We ran r²SCAN on the (100) surface plane of Ti$_2$Ni$_2$Ga [P4/mbm, #127] (film 10.0 angstroms in thickness) and found that its surface energy per unit area is 2.4 J/m2.

We ran r²SCAN+D3(BJ) on the (010) surface of Sn5S6 [C2/m] (11.2 Å film) and found that its surface energy per unit area is 0.5 J/m2.

When the (100) surface of Ta8Ag [I4/mmm] (9.6 Å film) is calculated with MS-PBEl (remark: doubtful: it includes the strain energy of another functional's geometry), the surface energy per unit area is 3.2 J/m2.

We ran MACE-MPA-0+D3(BJ) (machine-learned potential) on the (110) surface of BeHgS2 [I-42d] (3.8 Å film) and found that its surface energy per unit area is 0.6 J/m2.

We ran HSE on the (010) surface plane of ordered Mg$_{0.5}$Cd$_{0.5}$O [Pmmn, #59] (film 6.7 angstroms in thickness) and found that its surface energy per unit area is 0.7 J/m2.

When the (10$\bar{1}$0) surface plane of AgCrTe$_2$ [R$\bar{3}$m, #166] (film 4.5 angstroms in thickness) is calculated with HSE (remark: doubtful: it includes the strain energy of another functional's geometry), the surface energy per unit area is 0.5 J/m2.

We ran GGA-PBEsol on the (101) surface of HfTi3Mn2 [P4/mmm] (11.4 Å film) and found that its surface energy per unit area is 2.3 J/m2.

When the (11$\bar{2}$0) surface plane of ordered Mg$_{0.8}$Zn$_{0.2}$Se [R3m, #160] (film 8.3 angstroms in thickness) is calculated with HSE, the surface energy per unit area is 0.4 J/m2.